Computed values

crystal & symmetry & system & functional & volume [Å³/atom] \\
\hline
ZrAg2BaTe4 & #35 & uniaxially strained by +1% along [100] & SevenNet-l3i5 (machine-learned potential) & 35.9 \\
Zn4Mg2S5Se & #156 & - & DFT (PBE) & 21.7 \\